Crystal & System & Method & Remark & ECN_av(Si) & Average Si–ligand distance in the first coordination shell [Å] & Mean Bader charge q$_{B}$ of silicon [e] & Mean change in the vectors of bonds distant from the dopant sites [Å] \\
\hline
unsupported 6-cation-layer (100) slab cleaved from ferroelectric o-ZrO$_{2}$ (Pca21) & polar axis c, 1×2 cell, bare, doped with 1 Si for Zr per 51 Å² cell, dopants in the middle layers & r2SCAN+rVV10 & not checked against measurements; includes the doped film's leaving its phase & 4.0 & 1.669 & 3.20 & 0.27 \\
a free-standing (001) film of 6 cation layers cut from monoclinic (P21/c) HfO2 & 2×1 cell, bare, doped with 1 Si for Hf per 53 Å² cell, dopants in the middle layers & r2SCAN+rVV10 & not checked against measurements & 4.9 & 1.773 & 3.20 & 0.05 \\